Within r2SCAN, a Ga atom (with a share of the trapped electrons; neighbours O at 1.88, 1.88 and 1.94 Å; nearest metal Ga at 2.58 Å; 1.59 Å from the defect) at an O vacancy (charge 0; the missing O was bonded to 1 In and 2 Ga; nearest metals Ga at 1.5 Å, Ga at 1.6 Å, In at 2.3 Å, In at 3.5 Å and Ga at 3.6 Å) in a-InGaO (In:Ga = 1:1) (remark: such values missed their lab check; a learned potential made the glass; includes a lasting rearrangement of the glass) is found to have a quadrupole coupling C_Q of ⁷¹Ga of 22.3 MHz and a field-gradient asymmetry η of 0.41. Within HSE06 (partly with r²SCAN force constants) + T-matrix and Boltzmann transport, Se on the C site in 3C-SiC [F4̄3m] (defect charge +1, spin moment 1 μ_B, 1×10²⁰ defects per cm³, phonon-electron scattering not included) (remark: the same calculation in r2SCAN missed its lab check on dopants that give free carriers; the defect's scattering is probably a little low; leaves out scattering by the defect's spin or reorientation; may not be converged in the phonon mesh) is found to have a reduction of the lattice thermal conductivity at 300 K of 59 % and an added thermal resistivity at 300 K of 2.7 m K/kW. Within ωB97M-V/SMD//B3LYP-D4, the second transition state (TS2) for breaking the Si-N bond of the Si3N4 model cluster Si(NH₂)₃-NHSi(NH₂)₃ with H₃PO₄ in water (3 further explicit waters, etchant at 1 mol/L, associative path; at this point: H transfer) is found to have a Si-N Wiberg bond order (bond to the leaving group) of 0.57, an intrinsic atomic orbital charge on the central Si of 1.71 e and an intrinsic atomic orbital charge on the leaving N of -1.07 e. Within LAK with a full core hole on r²SCAN geometries, an O atom (neighbours Ga at 1.83 Å (which has 4 O), Zn at 1.95 Å (5 O), Zn at 1.98 Å (4 O)) in InGaZnO₄ (amorphous) (defect-free, quenched sample 8, rearranged to a lower-energy structure, broadened by 1 eV, energy axis aligned to the experimental ZnO peak) (remark: not checked against measurements; a learned potential made the glass) is found to have a peak cross-section of the O K-edge absorption (1st of 3 peaks) of 1.07 Mb, a peak cross-section of the O K-edge absorption (2nd of 3 peaks) of 0.55 Mb and a peak cross-section of the O K-edge absorption (3rd of 3 peaks) of 0.49 Mb. The reaction O-H* + O-AlMe(OiPr)* → (O)2Al(OiPr)* + CH4 (later ligand exchange; following O-H* + AlMe2(OiPr) → O-AlMe(OiPr)* + CH4; the grafted Al is bonded to one O and one OH of the surface) on amorphous SiO₂ surface bearing 4.1 OH groups per nm² (A = 1.45 nm² per surface cell) was studied in r²SCAN+rVV10 (remark: not checked against measurements; one patch of a glass that a learned potential made), where its reaction energy (to the separated products) equals -0.02 eV and its reaction energy (to the separated products, at the best site found) equals -0.20 eV. Within LDA, wurtzite GaN with Sr on 12.5% of the cation sites and Zr on 12.5% of the cation sites (stress-free, one quasi-random Ga36Sr6Zr6N48 cell) (remark: the same calculation in r2SCAN+rVV10 missed its lab check) is found to have an optical permittivity perpendicular to c of 6.53 and an optical permittivity along c of 6.66. Within PBE0-D3(BJ)//ωB97X-D3(BJ), the gas-phase dissociative ionization e⁻ + NiCl2(thf) → NiCl2 + THF⁺ + 2 e⁻ (thf: tetrahydrofuran) (remark: not checked against measurements) is found to have a thermochemical threshold energy at 0 K of 10.05 eV. A Ru atom (bonded to 7 C) of intact adsorbed tricarbonyl(2,3-dimethylbutadiene)ruthenium on HfO₂(1̄11) (monoclinic, hydroxylated, 2.3 terminal OH nm⁻² + 2.3 bridging OH nm⁻²) (surface coverage 0.76 nm⁻²) was studied in r²SCAN+rVV10, where its shortest bond length Ru-C equals 1.89 Å, its longest bond length Ru-C equals 2.23 Å and its height above the adsorbate-free surface's top heavy atom equals 2.8 Å. the reaction BC* → B* + C* on Si-terminated NiSi2(111) was studied in harmonic transition-state theory on rev-vdW-DF2 (remark: this method missed its lab check on barriers), where its log10 of the forward rate constant in s⁻¹ (200 °C) equals -9.8, its log10 of the forward rate constant in s⁻¹ (300 °C) equals -5.8 and its log10 of the forward rate constant in s⁻¹ (400 °C) equals -3.0. a Si dangling bond (backed by three Si) near the interface of HfSiO4 on Si(001) (0.5 Å into the Si from interface 2, the lower (001) face of Si against HfSiO4, total charge 0, reaction: Si• + H2 → Si-H + H) was studied in HISS (remark: one path at one site in one model; the released atom ends up bonded, not free; an end point may not be fully relaxed; more than one step, with one saddle converged; the same calculation in HSE06 missed its lab check), where its forward barrier equals 1.08 eV. Within HSE06, an interstitial H atom near the interface of Al₂O₃ with GaN(0001) (interface 2: Al₂O₃ on the (0001̄) N-terminated face of GaN, site 0.8 Å into the GaN, bonded to 1 N at q = +1, to 3 Al at q = -1) (remark: one site in one model; the H stays a proton, with its electrons on the stack's own atoms) is found to have a net spin moment (charge state 0) of 1 μB, a length of the H atom's shortest bond, to N (charge state 0) of 1.033 Å, an intrinsic atomic orbital (IAO) charge of the H atom (charge state 0) of 0.21 e and a largest Hirshfeld spin of one atom, on Ga (charge state 0) of 0.31 μB. Within ωB97M-V//ωB97X-D3(BJ), the removal of one oxygen atom from an isolated HOCO molecule to leave C(OH) (parent molecule: hydroxyformyl radical) (remark: not checked against measurements) is found to have a bond dissociation energy at 0 K of 6.56 eV. Sn on the Ge site neighboring a H interstitial in zinc blende Si₀.₅Ge₀.₅ (an ordered alloy, charge -1, C3v symmetry, local vibrational mode: the 4th highest of 4, mostly of atoms other than the defect's H, in a phonon gap) was studied in r2SCAN (remark: the cell may be too small), where its share of the mode's kinetic energy (on a Si 1.61 Å from the defect's H) equals 0.79 and its share of the mode's kinetic energy (on a nearby Sn) equals 0.08. gaseous V(NH2)3 (name: triamidovanadium) was studied in ωB97M-V without VV10//ωB97X-D3(BJ) (remark: not checked against measurements), where its mean static electronic polarizability equals 10.1 Å³. Within RPBE, Co substituting for Si at the coincidence interface of B20 CoSi(001) with Ru(0001) (area per antisite 0.96 nm², commensurate at 5:15 surface cells, twist angle of 11.6°, in-plane strains of 2.5% and -1.4% in Ru) (remark: the same calculation in r2SCAN missed its lab check; an idealized interface, with no sites tried inside the Ru; the interface was relaxed in a higher electronic state; the host has moments that may be an artifact; the conductor would break within itself first) is found to have a Rice-Wang change in the work of separation per antisite atom (negative if embrittling) (antisite atom on the CoSi fracture surface) of 0.11 eV. Within r²SCAN with HSE06 band edges, substitutional K in diamond cubic Si [Fd3̄m] (remark: a further charge may be stable) is found to have a highest stable charge of 1 e and a lowest stable charge of -1 e. Within CCSD(T)//ωB97X-D3(BJ), the abstraction reaction SiH₃N(CH₃)₂ + O → SiH₂N(CH₃)₂ + OH in the gas phase is found to have a reaction enthalpy at 298 K of -51.7 kJ/mol. Within r²SCAN+rVV10, the reaction Hf(OtBu)4 → Hf(OtBu)3* + OtBu* (Hf(OtBu)4 = tetrakis(tert-butoxo)hafnium) at a full inhibitor layer of trimethoxy(propyl)silane (bound by Si(nPr)(OMe)3 → SiC6H15O3* + ½ H2; 1.9 per nm²) on bare ruthenium(0001) (A = 1.57 nm² per cell) (remark: not checked against measurements; from a constrained structure, not a true saddle; the inhibitors move aside, over an unknown barrier) is found to have a transition-state energy (relative to the separated reactants) of 2.61 eV, an activation barrier (from the adsorbed state) of 3.62 eV and a shift of the transition-state energy by the inhibitor (inhibited less uninhibited surface, each at its best site) of 5.05 eV. Within PBE0-D3(BJ)//ωB97X-D3(BJ), gaseous TeOF3 (name: trifluorooxotellurium) (remark: not checked against measurements; a ground state's spin is unsure) is found to have an adiabatic ionization energy of 10.99 eV. The reaction [C6H5S]* + MoO2Cl2 → Cl* + [C6H5S]MoO2Cl at a full inhibitor layer of benzenethiol (bound by PhSH + NH2* → C6H5S* + NH3; 3.4 per nm²), less one molecule per cell, on amorphous Si₃N₄ with 4.3 NH₂ and 4.3 NH per 100 Å² of surface (A = 1.16 nm² per cell) was studied in r²SCAN+rVV10 (remark: one patch of a glass that a learned potential made; the slab has a lower form), where its Bader charge of the reacting Si atom at the transition state equals 2.92 e, its Bader charge of the reacting S atom at the transition state equals -0.36 e, its Bader charge of the reacting Mo atom at the transition state equals 2.44 e and its Bader charge of the reacting Cl atom at the transition state equals -0.68 e. Within ωB97X-D3(BJ), gaseous ZnCl2(NCMe) (name: (acetonitrile)dichlorozinc) is found to have a Zn-Cl distance (center to ligand) of 2.138 Å, a Zn-N distance of 2.119 Å, a Cl-Zn-Cl angle of 148 degrees and a Cl-Zn-N angle of 106 degrees. The reaction O-H* + GaMe3 → O-GaMe2* + CH4 (first ligand exchange) on hydroxylated (0001) surface of α-Al₂O₃ with a bridging OH density of 15.3 nm⁻² (A = 1.37 nm² per surface cell) was studied in r²SCAN+rVV10 (remark: this method missed its lab check on barriers), where its activation barrier (from the adsorbed state) equals 1.13 eV, its transition-state energy (relative to the separated reactants) equals -0.08 eV, its reverse barrier (from the adsorbed products) equals 1.26 eV and its overall barrier (largest rise from any state to a later one, desorption included) equals 1.13 eV. CH2CCHCCH2 adsorbed on Ni/Si-terminated NiSi(010) (axes b < a < c) was studied in rev-vdW-DF2 (remark: this method missed its lab check), where its formation energy (against CH4(g) and H2(g)) equals 4.30 eV. the MoO₂Br₂* + H* → MoO₂Br* + HBr* step on the (111) surface of Mo was studied in RPBE//rev-vdW-DF2 (remark: this method puts whole depositions too far uphill), where its reaction energy (each species adsorbed separately) equals 1.67 eV.